Simulation summary

Formula, Symmetry, Functional, Result
AsCl6NiRb, "P312, no. 149", r2SCAN+U+rVV10, energy above the ground-state hull 75 meV per atom; ρ 2.82 g/cm^3
Ge6MoV2, "C222, no. 21", r2SCAN, "normalized volume derivative of the magnetic moment, (V/M)(dM/dV) 4.76; bulk modulus of elasticity 144 GPa"
NaBa3AuO6, R-3c, r2SCAN, average Na Bader charge 0.86 e; average Ba Bader charge 1.56 e; average Au Bader charge 1.55 e; average O Bader charge -1.18 e
Ca3EuN2I2, Pm, r2SCAN, modulus of the Eu atomic spin moment with SO coupling 6.64 Bohr magnetons; total spin moment (SOC included) 6.98 μB per formula unit
Hf5MgRh6, "Immm, no. 71", r2SCAN, ΔEf -0.9 eV/atom
Ca2O6TaW, "P21/m, no. 11", r2SCAN+U, Ta 5d electron count per atom (filled states) 2.4; Ta 5d-band center vs. VBM (occupied states) -6.21 eV; W 5d electron count per atom (filled states) 4.0; W 5d-band center vs. VBM (occupied states) -3.08 eV; O 2p electron count per atom (filled states) 5.1; O 2p-band center vs. VBM (occupied states) -4.75 eV
Ni5SiSn, "P4/mmm, no. 123", r2SCAN, "plasma frequency ωp 2.84 eV; root-mean-square Fermi velocity 4.70 ×10⁵ m/s; figure of merit ρ0λ 29.9 ×10⁻¹⁶ Ω m²; smallest principal plasma frequency 2.68 eV; ωp,max 3.15 eV; ρ × λ (best axis) 24.2 ×10⁻¹⁶ Ω m²"
In2PdRh2Sc5, "P4/mbm, no. 127", r2SCAN, reflectance at 450 nm 50 %; reflectance at 550 nm 51 %; reflectance at 633 nm 54 %; reflectance at 650 nm 54 %
Zr2Pd2Cu2InAl, P-4m2, r2SCAN, ε′(633 nm) -0.20; imaginary permittivity ε″ at 633 nm 13
AgFePt2, "P4/mmm, no. 123", r2SCAN, bulk modulus B0 182 GPa
Ca2RuPdSn4, Amm2, r2SCAN, optical absorption per unit volume of a small spherical particle in water between 400 and 700 nm 16 μm²/μm³; optical absorption per unit volume of a small spherical particle in water between 700 and 1350 nm 7.4 μm²/μm³
Cs2TcICl5, I4mm, r2SCAN+rVV10, average Bader volume of Cs 36.5 Å^3; average Bader volume of Tc 12.9 Å^3; average Bader volume of I 42.1 Å^3; average Bader volume of Cl 31.1 Å^3
C26H14Cl2N2O4, "P-1, no. 2", r2SCAN+rVV10, energy above the ground-state hull 372 meV per atom; cohesion energy 5.40 eV/atom; ρ 1.61 g/cm^3
AuLa2Ni, "Pmn21, no. 31", r2SCAN, reflectance at 450 nm 55 %; reflectance at 550 nm 56 %; reflectance at 633 nm 61 %; reflectance at 650 nm 61 %
Cl6LiW, "P1, no. 1", r2SCAN+U+rVV10 shifted to the HSE06 gap, "refractive index n for 589 nm light polarised at 26° to the c axis 2.28; n (λ = 589 nm, E at 47° to a) 2.35; index of refraction at 589 nm along a principal axis tilted 42° from b 2.43"
FrCeSe2, R-3m, r2SCAN+rVV10, ΔEf -2.0 eV/atom